First-principles data

[rev-vdW-DF2] adsorbed CHCHCCH on Ru(10-11): net Bader charge on the adsorbate = -0.91 e, work function change on adsorption (one adsorbate per 0.93 nm²) = -0.49 eV, highest harmonic wavenumber of the adsorbate = 2995 cm-1
[rev-vdW-DF2] adsorbed CH3NC on Mo(110): net Bader charge on the adsorbate = -1.18 e, work function change on adsorption (one adsorbate per 1.12 nm²) = -0.44 eV, highest harmonic wavenumber of the adsorbate = 3028 cm-1